Computed values

LDA run on Mn5Fe, film with its surfaces parallel to the (010) planes, roughly 11 Å in thickness, outermost Mn sites occupied by V finished: average DOS within approximately ±0.2 eV of the Fermi level = 1.433 states/eV per atom, maximum spin magnetic moment on a single atom = 0.000 μ_B
r2SCAN+rVV10 run on WVO4 [Pmn2_1, No. 31], (100) facet, 7.0 Å thick finished: average DOS within approximately ±0.2 eV of the Fermi level = 0.248 states/eV per atom, spin polarization near EF = 91.96 %, maximum spin magnetic moment on a single atom = 1.707 μ_B
PBEsol run on Si4C [R-3m, No. 166], (11-20) facet, 7.0 Å thick (remark: doubtful) finished: average DOS within approximately ±0.2 eV of the Fermi level = 0.376 states/eV per atom
HSE06 run on CuSn4 [P4/nbm], (100) surface, 12.6 Å film (remark: doubtful: the cells may differ in a second way, such as a distortion that only some of them made, so their differences needn't come from the stated change) finished: average DOS within approximately ±0.2 eV of the Fermi level = 0.359 states/eV per atom
HSE06 run on LaPtRhGe2 [P4/nmm], (100) surface, 6.4 Å film finished: average DOS within approximately ±0.2 eV of the Fermi level = 0.573 states/eV per atom
HSE06 run on In2Sn5 [Immm, No. 71], (100) facet, 5.0 Å thick (remark: doubtful) finished: average DOS within approximately ±0.2 eV of the Fermi level = 0.507 states/eV per atom
optPBE-vdW run on TaNb8, film with its surfaces parallel to the (100) planes, roughly 10 Å in thickness, outermost Nb sites occupied by Hf finished: average DOS within approximately ±0.2 eV of the Fermi level = 1.256 states/eV per atom
PBEsol run on Mn3Fe3Co [R3m, No. 160], (11-20) facet, 3.6 Å thick (remark: not the ground state; doubtful) finished: average DOS within approximately ±0.2 eV of the Fermi level = 1.070 states/eV per atom, spin polarization near EF = -6.83 %, maximum spin magnetic moment on a single atom = 3.417 μ_B
HSE06 run on ScRhPtIn [I-4m2, No. 119] finished: average DOS within approximately ±0.2 eV of the Fermi level = 0.223 states/eV per atom, mean carrier speed at the Fermi energy = 9.082 10⁵ m/s
WC run on NiTi martensite finished: average DOS within approximately ±0.2 eV of the Fermi level = 0.684 states/eV per atom, mean carrier speed at the Fermi energy = 2.130 10⁵ m/s
PBEsol run on Pd3CuIn2 [P4/mmm, No. 123], (110) facet, 4.6 Å thick finished: average DOS within approximately ±0.2 eV of the Fermi level = 0.453 states/eV per atom
PBEsol run on CuPd6AuSn4 [P-3m1], (10-10) surface, 3.9 Å film finished: average DOS within approximately ±0.2 eV of the Fermi level = 0.459 states/eV per atom
TASK run on LaCoBN [P4/nmm, No. 129] finished: average DOS within approximately ±0.2 eV of the Fermi level = 0.199 states/eV per atom
r2SCAN+rVV10 run on Ti4Fe5Ga [P4/mmm, No. 123], (101) facet, 11.4 Å thick (remark: doubtful: the run may have ended in a false, metastable or unconverged electronic or spin state) finished: average DOS within approximately ±0.2 eV of the Fermi level = 0.587 states/eV per atom, spin polarization near EF = -22.07 %
HSE06 run on Ti2Fe [I4/mmm] finished: average DOS within approximately ±0.2 eV of the Fermi level = 0.711 states/eV per atom, mean carrier speed at the Fermi energy = 3.435 10⁵ m/s
r²SCAN run on Hf2VC3 [I4/mmm, No. 139], (110) facet, 9.0 Å thick finished: average DOS within approximately ±0.2 eV of the Fermi level = 0.279 states/eV per atom
r²SCAN run on WMn2Ga [P4/mmm], (110) surface, 6.3 Å film finished: average DOS within approximately ±0.2 eV of the Fermi level = 0.739 states/eV per atom, spin polarization near EF = -10.02 %, maximum spin magnetic moment on a single atom = 3.587 μ_B
HSE06 run on Pd2AuSi4 [R-3m, No. 166], (10-11) facet, 10.0 Å thick finished: average DOS within approximately ±0.2 eV of the Fermi level = 0.262 states/eV per atom
r²SCAN run on In4GaTe4Se [Imm2], (100) surface, 4.3 Å film finished: average DOS within approximately ±0.2 eV of the Fermi level = 0.430 states/eV per atom
HSE06 run on La2Pd6B [P-3m1, No. 164], (0001) facet, 15.9 Å thick finished: average DOS within approximately ±0.2 eV of the Fermi level = 0.261 states/eV per atom
rVV10 run on IrCo [I4_1/amd, No. 141], (001) facet, 9.3 Å thick (remark: doubtful) finished: average DOS within approximately ±0.2 eV of the Fermi level = 1.379 states/eV per atom, spin polarization near EF = -10.97 %, maximum spin magnetic moment on a single atom = 1.248 μ_B
HSE06 run on TiV3C2P2 [P3m1, No. 156] finished: average DOS within approximately ±0.2 eV of the Fermi level = 0.282 states/eV per atom
r2SCAN+D3(BJ)-ATM run on LaPdHg [P-62m, No. 189] finished: average DOS within approximately ±0.2 eV of the Fermi level = 0.675 states/eV per atom
optB86b-vdW run on SrMg2PtGe [I4mm, No. 107] finished: average DOS within approximately ±0.2 eV of the Fermi level = 0.444 states/eV per atom